Simulation summary

Compound  Symmetry  System  Functional  Remark  Result
dried amorphous SiO2, with strained, exposed Si and 1.4 free OH per nm²  -  surface Si atom (bonded to 4 O, and to N of the adsorbate; 1.4 Å below the adsorbate-free surface's top heavy atom) beside intact adsorbed SiH2(NHtBu)2, coverage 0.69 per nm²  r2SCAN on r2SCAN+rVV10 geometries  one small patch, and a learned potential made the glass; the surface is metastable, as it has a lower form  ground-state q_Bader(Si) 3.20 e; net Bader charge of the core-ionized silicon atom, core-hole charge included 3.24 e
4H-SiC  P63mc  Be on Si's site next to interstitial O, 4H polytype, charge 0, Cs symmetry  PBEsol at r2SCAN's lattice  -  length of the Be–O bond at the defect center in a supercell of 96 lattice sites with single-k-point sampling 1.512 Å
a single In adatom at an A step (with a square microfacet) of Ir(111)  -  -  RPBE  the same calculation in r2SCAN+rVV10 missed its lab check on metal adatoms  adsorption energy at the step foot, relative to the free atom (negative = bound) -3.743 eV
diamond cubic Si  Fd-3m  S on Si's site next to interstitial N, charge 0, Cs symmetry, local vibrational mode: the highest of 3  PBEsol at r2SCAN's lattice  may depend on the cell's size and k-points  ν_harm 1013 1/cm
alpha-aluminium oxide  R-3c  nearest-neighbor Mg_Al–Hf_Al pair, ground-state structure at each charge state q  hybrid DFT (HSE06)  the supercell may bias an open shell's anisotropy; not checked against measurements  change in formation energy per unit tensile biaxial strain in the (001) plane for charge state -1 with the Fermi level at the valence band maximum -603 meV/%; strain derivative of the defect formation energy under uniaxial tension along [100], charge state -1, Fermi level at the VBM -211 meV/%
vapor-phase oxidative addition reaction between Ir(acac)(CO)2 and PH3 yielding IrH(acac)(PH2)(CO)2  -  acac: acetylacetonate  ωB97M-V//ωB97X-D3(BJ)  this method missed its lab check on transition metals' reaction enthalpies  ΔH_r(T = 298 K) -21.7 kJ mol⁻¹; reaction Gibbs free energy (T = 100 °C, p = 1 bar) 32.0 kJ mol⁻¹; reaction Gibbs free energy (T = 200 °C, p = 1 bar) 46.8 kJ mol⁻¹; reaction Gibbs free energy (T = 300 °C, p = 1 bar) 61.4 kJ mol⁻¹; reaction Gibbs free energy (T = 400 °C, p = 1 bar) 75.9 kJ mol⁻¹
reaction SiOC(CH3)(CHC(CH3)(O))* → acac* + Si* on Co/Si-terminated CoSi2(110)  -  acac: acetylacetonate  optB88-vdW//rev-vdW-DF2  the same calculation in rev-vdW-DF2 missed its lab check  E_a from the adsorbed reactant 0.22 eV
hydroxylated (-111) surface of monoclinic HfO2 with 2.3 terminal OH/nm² and 2.3 bridging OH/nm²  -  band of the bend of OH bonded to Hf (one mode per cell) at the reacting site before the step O-H* + Si(nPr)Cl3 → O-Si(nPr)Cl2* + HCl, simulation cell of 1.3 nm²  DFT (PBEsol)  not checked against measurements  IR intensity per cell with the field normal to the surface 16 km/mol
RuCl(CO)3* → Ru(CO)3* + Cl* on Al/Ru-terminated RuAl(110)  -  -  optB88-vdW//rev-vdW-DF2  this method puts whole depositions too far uphill  ΔE_rxn (species adsorbed separately) 0.14 eV
amorphous In-Ga-Zn oxide (In:Ga:Zn = 10:1:1)  -  O atom (neighbours In at 1.97 Å (which has 5 O), In at 2.10 Å (6 O), In at 2.20 Å (5 O)), defect-free, quenched sample 5, 1 eV broadening, energy scale calibrated to ZnO's measured peak  r2SCAN with half a core hole  not checked against measurements; a learned potential made the glass  O K-edge XAS peak cross-section (1st of 3 peaks) 0.91 Mb; O K-edge XAS peak cross-section (peak 2 of 3) 0.83 Mb; O K-edge XAS peak height (absolute cross section, 3rd of 3 peaks) 0.67 Mb
Zn7MgSe8  F-43m  point defect Pt_i, alloy with ordered site occupancies  DFT (r2SCAN)  the spin is unsure; a lower state may be missing  number of unpaired electrons in the +1 charge state 1; number of unpaired electrons in the 0 charge state 0.0; m_loc(Pt), q = +1, PAW-sphere projection 0.35 μ_B
formation of Ga(N(CH3)2)(C2H5)2 and SiH3CH2CH3 from Ga(C2H5)3 and SiH3N(CH3)2 by gas-phase ligand exchange  -  -  ωB97X-D3(BJ)  -  ΔS_rxn at 298 K and 1 bar -2.8 J/(mol K); ΔZPVE from reactants to products 2.8 kJ mol⁻¹
trinickel silicide  Pm-3m  migration of the S interstitial, highest-energy transition state of 3D migration, S neighboring 6 Ni, host Ni off-site  DFT (r2SCAN)  rough, from a coarse k-mesh  Ω_rel 23.4 Å3
LaF3 (0001)  -  ligand transfer F* + Zn(acac)2 → acac* + ZnF(acac), which hands acac to a top La atom (originally bonded to 9 F), cell area 1.33 nm²  r2SCAN+rVV10  not checked against measurements  adsorption energy of the reactant in the initial state, negative when bound -2.00 eV; reaction energy at infinite separation of both reactants and products 0.73 eV; final-state energy before desorption, relative to the separated reactants -1.15 eV; desorption energy of the gaseous reaction product 1.88 eV; reaction energy from the separated reactants to the separated products, in the surface's lowest form found 0.54 eV
reaction SiH3N(CH3)2* → N(CH3)2* + SiH3* on Si-terminated NiSi2(111) precovered with 5.2 CH2CHCH2 per nm²  -  A = 1.15 nm²  harmonic transition-state theory on r2SCAN+rVV10//rev-vdW-DF2  the same calculation in rev-vdW-DF2 missed its lab check on clean surfaces' barriers; the layer has a lower arrangement that the search missed; the barrier may be too high, as the path starts above the reactants' lowest state; the surface itself rearranges; the search may have missed a lower arrangement of the layer; the path may rise further; only an estimate, as no saddle converged; may be too fast, as any rise to the separated fragments isn't counted  log10 γ (reaction probability per gas-phase collision with the surface, no blocking by the layer, 300 °C) -24.4
a shorted capacitor of wurtzite Al0.67Sc0.33N (0001) between Mo(110) electrodes  -  8 cation planes thick, ordered alloy with zigzag chains of the rarer cation, bcc Mo strained to fit the film, abrupt single-domain model, with 1/3 H added for each outermost cation at its top interface, polarized away from the top interface  r2SCAN+rVV10  not checked against measurements  Φ_n(top interface) − Φ_n(stoichiometric top interface) 0.03 eV